DFT results

triclinic Na2CoRe2O8 (P-1, #2) was studied in PBE+U, where its formation enthalpy equals -1.9 eV atom⁻¹.
Within PBE, SiSn (P6<sub>3</sub>mc) is found to have a formation enthalpy of 0.2 eV atom⁻¹.
Within PBEsol, AlSc<sub>6</sub>B<sub>2</sub>Sb (P4/mmm) is found to have a formation enthalpy of -0.5 eV atom⁻¹.
Within PBEsol, tistarite (Ti<sub>2</sub>O<sub>3</sub>) is found to have a formation enthalpy of -3.0 eV atom⁻¹. Measurements on Ti2O3 (R-3c) find a formation enthalpy of -1521 kJ/mol (trigonal, 298 K).
Within PBEsol, Cd2SSe (Cm) (Cm order with 56% unlike pairs) (remark: doubtful: it includes the strain energy of another functional's geometry) is found to have a formation enthalpy of -0.6 eV atom⁻¹.
Within PBE+D3(BJ), InSbNP (P3m1) is found to have a formation enthalpy of 0.3 eV atom⁻¹.
Hg<sub>3</sub>Se<sub>2</sub>Te (P3m1) was studied in r²SCAN (remark: doubtful: it includes the strain energy of another functional's geometry), where its formation enthalpy equals -0.2 eV atom⁻¹.
Within PBE, Ba<sub>2</sub>SeI<sub>2</sub> (Ibam) is found to have a formation enthalpy of -1.9 eV atom⁻¹.
Within PBE, FeLaCa<sub>2</sub>O<sub>6</sub> (R-3) is found to have a formation enthalpy of -2.4 eV atom⁻¹.
HgAg<sub>2</sub>SiTe<sub>4</sub> (I-42m) was studied in PBE (remark: doubtful: it includes the strain energy of another functional's geometry), where its formation enthalpy equals -0.1 eV atom⁻¹.
Within r²SCAN, Ti<sub>2</sub>PbCaO<sub>6</sub> (P4/mmm) is found to have a formation enthalpy of -3.0 eV atom⁻¹.
Within LDA, ScYN<sub>2</sub> (P4/mmm) is found to have a formation enthalpy of -2.2 eV atom⁻¹.
Within PBE, Ca2Mg4PBi3 (Cm) is found to have a formation enthalpy of -0.6 eV atom⁻¹.
trigonal CoPtNiSi6 (P3m1, #156) was studied in PBEsol, where its formation enthalpy equals -0.5 eV atom⁻¹.
Within SCAN, a freestanding sheet of BiGe<sub>2</sub>SbS<sub>5</sub> (remark: doubtful: it includes the strain energy of another functional's geometry) is found to have a formation enthalpy of -0.2 eV atom⁻¹.
SnWSe4 (P2/m) was studied in r2SCAN+rVV10 (remark: doubtful: it includes the strain energy of another functional's geometry), where its formation enthalpy equals -0.3 eV atom⁻¹.